Simulation summary

Calculations on MgCdZnHgTe4 (space group Pmm2) with HSE06 yield a theoretical minimum direct band gap of 1.472 eV. Calculations on ordered Ga0.4Sc0.6N (space group No. 139) (at the lattice parameters of Ga2Al3N5) with r²SCAN yield a theoretical minimum direct band gap of 0.337 eV. Calculations on thortveitite-type Zn2V2O7 with HSE06 yield a theoretical minimum direct band gap of 4.188 eV and a hole effective mass (harmonic mean over directions) of 1.883 mₑ. Calculations on cubic AlBiO3 with r2SCAN+SOC yield a theoretical minimum direct band gap of 2.043 eV.